Simulation summary

Q: What does r2SCAN+SOC give for rhombohedral RbLi2AsBr6 (R-3)?
A: The E_form is -1.4 eV atom⁻¹.

Q: What does revM06 give for monoclinic Bi2SSeTe (P21/m)?
A: The theoretical Eg is 2.1 eV.

Task: estimate the r2SCAN-L result for cubic PbNbO3 (Pm-3m) (cell parameters taken from BaNbO3).
Answer: average DOS within approximately ±0.2 eV of the Fermi level 0.421 states/eV per atom

Q: What does OFR2 give for cubic Sc6Ga2N (Fm-3m) ((001) plane strained biaxially by +1%, remaining dimensions unchanged)?
A: The average DOS within approximately ±0.2 eV of the Fermi level is 0.951 states/eV per atom.

Experimentally, SiC (4H, P63mc) at ambient pressure has a thermal conductivity of 4.9 W/(cm K) (300 K).
Task: estimate the DFT (PBEsol) result for orthorhombic SiC (Imm2) (at p = 4 GPa).
Answer: frequency of the lowest Γ-point optical mode (negative values denote imaginary frequencies) 300.5 cm-1, directionally averaged lattice thermal conductivity κL at 300 K 261.5 W/(m·K) and mean κ_lat of the monoisotopic crystal at T = 300 K 283.1 W/(m·K)

Q: What does r2SCAN meta-GGA give for rhombohedral Mg2B (R-3m)?
A: The V/N is 16 A^3/atom.

Q: What does DFT (PBEsol) give for rhombohedral CdZn3GeO6 (R3m) (remark: doubtful: the cell is unstable against strain in DFT)?
A: The elastic stiffness c11 is 127.1 GPa, the elastic stiffness c12 is 180.6 GPa, the elastic stiffness c13 is 115.0 GPa, the elastic stiffness c33 is 246.7 GPa and the elastic stiffness c44 is 27.57 GPa.

Task: estimate the DFT (PBEsol) result for orthorhombic MgO2 (Pnnm).
Answer: Γ-point frequency of the computational cell's topmost phonon branch 922.4 cm-1